- MoTe2 (Cmce): r2SCAN+rVV10 shifted to the HSE06 gap calculated absorption edge offset above E_g 0.11 eV, direct absorption edge (α = 10 μm⁻¹) 1.51 eV, direct-transition absorption coefficient α(589 nm) 33 per μm, photovoltaic efficiency limit of a 0.5 μm film from direct optical transitions 29.3 %